First-principles data

hybrid DFT (HSE06) run on VTi3Zr2C6 (space group P4/mmm, #123) finished: density of states N(E) averaged over approximately EF ± 0.4 eV = 0.190 states/eV per atom
hybrid DFT (HSE06) run on dicalcium cuprate (space group Immm, #71), H substitutional on O (next to 1 Cu), 6.67% H-doped (remark: doubtful: the average over energy may be far from the value at the Fermi level itself, and can even change the other way) finished: density of states N(E) averaged over approximately EF ± 0.4 eV = 0.105 states/eV per atom
BEEF-vdW run on Pt2Ir3La (space group P6/mmm, #191), K substitutional on La, 1 of 6 replaced finished: density of states N(E) averaged over approximately EF ± 0.4 eV = 0.901 states/eV per atom
hybrid DFT (HSE06) run on NbZrCGe (space group P-3m1, #164), neutral Nb on the Ge site, 32 atoms/cell finished: density of states N(E) averaged over approximately EF ± 0.4 eV = 0.354 states/eV per atom
hybrid DFT (HSE06) run on PtCo4Nb (space group F-43m, #216), neutral Pt vacancy, 24 atoms/cell finished: density of states N(E) averaged over approximately EF ± 0.4 eV = 0.432 states/eV per atom, spin polarisation in the vicinity of the Fermi level = -33.99 %, cell spin magnetic moment = 25.88 Bohr magnetons, largest atomic spin magnetic moment = 2.060 Bohr magnetons
MS-PBEl run on MoNb2TaS8 (space group P1, #1), Sb substitutional on Nb (site 2 of 2), 1 of 4 replaced finished: density of states N(E) averaged over approximately EF ± 0.4 eV = 0.488 states/eV per atom
hybrid DFT (HSE06) run on AlWBa2O6 (space group Fm-3m, #225) finished: density of states N(E) averaged over approximately EF ± 0.4 eV = 0.391 states/eV per atom
DFT (r2SCAN) run on Sr2Zn3Al4Si (space group P-4m2), neutral Si interstitial, 30-atom cell finished: density of states N(E) averaged over approximately EF ± 0.4 eV = 0.298 states/eV per atom
DFT (LDA) run on PdPtRhCr (space group P4mm, #99), Mn substitutional on Cr, 1 of 8 replaced finished: density of states N(E) averaged over approximately EF ± 0.4 eV = 0.967 states/eV per atom, spin polarisation in the vicinity of the Fermi level = -1.60 %, cell spin magnetic moment = 0.724 Bohr magnetons, largest atomic spin magnetic moment = 2.267 Bohr magnetons
DFT (r2SCAN) run on ULi2N2 (space group P-3m1, #164) finished: density of states N(E) averaged over approximately EF ± 0.4 eV = 0.397 states/eV per atom, spin polarisation in the vicinity of the Fermi level = 95.91 %, largest atomic spin magnetic moment = 1.595 Bohr magnetons
DFT-PBEsol run on La4GaSb (space group C2/c) finished: density of states N(E) averaged over approximately EF ± 0.4 eV = 1.081 states/eV per atom
hybrid DFT (HSE06) run on Al2Fe5 (space group R-3m, #166), neutral Fe vacancy (site 2 of 3), 28 atoms/cell finished: density of states N(E) averaged over approximately EF ± 0.4 eV = 0.294 states/eV per atom, spin polarisation in the vicinity of the Fermi level = -27.65 %, cell spin magnetic moment = 51.98 Bohr magnetons, largest atomic spin magnetic moment = 3.090 Bohr magnetons
hybrid DFT (HSE06) run on PdSc6Si2 (space group P31m, #157) (remark: doubtful: the cell's symmetry or starting geometry may have kept it from a lower structure) finished: density of states N(E) averaged over approximately EF ± 0.4 eV = 0.894 states/eV per atom
BEEF-vdW run on AlIn5 (space group Fmmm, #69), neutral Al on the In site (10-fold site), 24 atoms/cell finished: density of states N(E) averaged over approximately EF ± 0.4 eV = 0.461 states/eV per atom
r²SCAN+SOC run on Sn5TeSe5 (space group P-1) finished: density of states N(E) averaged over approximately EF ± 0.4 eV = 0.397 states/eV per atom
hybrid DFT (HSE06) run on Ru2NbZr (space group P4/mmm, #123), Ti substitutional on Zr, 1 of 8 replaced finished: density of states N(E) averaged over approximately EF ± 0.4 eV = 0.602 states/eV per atom
SG4 run on Sn3Ti5 (space group P63/mcm, #193) finished: density of states N(E) averaged over approximately EF ± 0.4 eV = 0.962 states/eV per atom
hybrid DFT (HSE06) run on GaPd2Mn (space group P4/mmm, #123), neutral Pd on the Mn site, 32 atoms/cell finished: density of states N(E) averaged over approximately EF ± 0.4 eV = 0.259 states/eV per atom, spin polarisation in the vicinity of the Fermi level = -12.29 %, cell spin magnetic moment = 32.33 Bohr magnetons, largest atomic spin magnetic moment = 4.407 Bohr magnetons
DFT-PBEsol run on copper molybdate-III (remark: not the ground state; doubtful: the moment doesn't fit the electron count, so bands are partly filled on this k-mesh) finished: density of states N(E) averaged over approximately EF ± 0.4 eV = 0.229 states/eV per atom, spin polarisation in the vicinity of the Fermi level = -15.22 %, largest atomic spin magnetic moment = 0.539 Bohr magnetons
HSE12s run on Ir3Co5RhTi3 (space group P2/m, #10) finished: density of states N(E) averaged over approximately EF ± 0.4 eV = 0.506 states/eV per atom
DFT-PBEsol run on Hf2Fe3Sn (space group P63/mmc), neutral Hf vacancy, 36-atom cell finished: density of states N(E) averaged over approximately EF ± 0.4 eV = 0.710 states/eV per atom, spin polarisation in the vicinity of the Fermi level = -11.60 %, largest atomic spin magnetic moment = 1.658 Bohr magnetons
vdW-DF-C09 run on AuPd9Ta2 (space group P4/mmm, #123) finished: density of states N(E) averaged over approximately EF ± 0.4 eV = 0.305 states/eV per atom
rMS-RPBEl run on B2 osmium monosilicide, Cu substitutional on Os, 1 of 16 replaced finished: density of states N(E) averaged over approximately EF ± 0.4 eV = 0.210 states/eV per atom
r²SCAN+rVV10 run on γ′-trinickel aluminide (space group Pm-3m, #221), Au substitutional on Al, 1 of 8 replaced finished: density of states N(E) averaged over approximately EF ± 0.4 eV = 0.716 states/eV per atom, spin polarisation in the vicinity of the Fermi level = -53.24 %, largest atomic spin magnetic moment = 0.398 Bohr magnetons
hybrid DFT (HSE06) run on ZrAsS (space group C2/m, #12), neutral S vacancy, 30 atoms/cell finished: density of states N(E) averaged over approximately EF ± 0.4 eV = 0.159 states/eV per atom
DFT-PBEsol run on Zn2CoLa6 (space group P-62m, #189), neutral Co self-interstitial, 27 atoms/cell finished: density of states N(E) averaged over approximately EF ± 0.4 eV = 1.116 states/eV per atom
MS0 run on Ti2InS (space group R-3m), Br substituting for S, 25% Br finished: density of states N(E) averaged over approximately EF ± 0.4 eV = 0.821 states/eV per atom
DFT-PBEsol run on V3NbTa2Ge4 (space group Amm2, #38) finished: density of states N(E) averaged over approximately EF ± 0.4 eV = 0.754 states/eV per atom, ΔH_mix relative to TaNb2Ge2 (P4/mbm) and TaV2Ge2 (P4/mbm) = 14.22 meV/atom
r²SCAN+rVV10 run on MgCa3N (space group Pm-3m, #221), Fe substitutional on Mg, 1 of 8 replaced (remark: doubtful: the cells may be in different spin or electronic states, so their differences needn't come from the stated change) finished: density of states N(E) averaged over approximately EF ± 0.4 eV = 0.485 states/eV per atom
DFT-PBEsol run on Rh2Ru2Mn2SiGe (space group P-4m2, #115) finished: density of states N(E) averaged over approximately EF ± 0.4 eV = 0.529 states/eV per atom, spin polarisation in the vicinity of the Fermi level = 86.74 %, largest atomic spin magnetic moment = 3.361 Bohr magnetons, ΔH_mix relative to MnRuRhGe (F-43m) and MnRuRhSi (F-43m) = 0.203 meV/atom
hybrid DFT (HSE06) run on VNbC (space group C2/m, #12), neutral vanadium on the Nb site, 36 atoms/cell finished: density of states N(E) averaged over approximately EF ± 0.4 eV = 0.333 states/eV per atom
hybrid DFT (HSE06) run on Ir2Si (space group Pnma, #62), Sb substitutional on Si, 1 of 8 replaced finished: density of states N(E) averaged over approximately EF ± 0.4 eV = 0.357 states/eV per atom